Sn4SeS4 (No. 87) / MS-B86bl (remark: doubtful: it includes the strain energy of another functional's geometry) / formation energy per atom: -0.3 eV/atom
HgGa2Se2 (C2/m), (010) surface, 3.7 Å film / GW (G₀W₀@r2SCAN) / computed band gap: 3.1 eV
Zn2Cd3MgO6 (No. 8), Mn_Zn center (site 1 of 2), substitution level 1/4 / r²SCAN / computed maximum bandgap in the neighbourhood of the Fermi energy: 0.258 eV / computed occupied-unoccupied gap: 0.000 eV
ZnMg2N2 (1 0 0) surface (No. 139), d_slab = 9.4 Å / r²SCAN / mean nearest-neighbour distance: 1.913 Å / film thickness measured between the outermost atomic centers: 8.195 Å / closest atom–atom distance: 1.797 Å
AlInGa2PSb3 (Pm) / PBEsol / longitudinal sound speed in the polycrystalline material: 4.232 km/s / shear sound speed (polycrystalline): 2.329 km/s / elastic-constant Debye temperature TD: 254.8 K
Ag3PS4 (No. 31), Ir_P center, substitution level 1/4 / LDA (remark: doubtful: it includes the strain energy of another functional's geometry) / substitution energy: 2.0 eV
AgYSe2 (No. 19), Ca_Y center, substitution level 1/8 / SOGGA / computed maximum bandgap in the neighbourhood of the Fermi energy: 0.961 eV / computed occupied-unoccupied gap: 0.000 eV
Au4Rb3Cs (No. 166) / PBEsol / bulk modulus: 16 GPa
Ir6Zn3Al2Ga (Cmmm) / r²SCAN / shear sound speed (polycrystalline): 2.794 km/s / elastic-constant Debye temperature TD: 389.8 K
ZnIrLa (11-20) surface (No. 187), d_slab = 10.8 Å / r2SCAN+D3(BJ)-ATM+SOC / E_vac − EF: 3.4 eV
Tl5Cl3Br2 (0 1 0) surface (No. 12), d_slab = 6.6 Å / r²SCAN / computed band gap: 3.1 eV
Ru4Co, (0001) film, about 11 Å thick ({111} on the underlying cubic axes), with Fe for the outermost Ru / LDA (remark: doubtful) / electronic density of states near the Fermi level (within about 0.2 eV): 1.502 states/eV per atom / spin polarisation of the electronic states near the Fermi level: 20.84 % / highest spin moment of any atom: 1.837 μB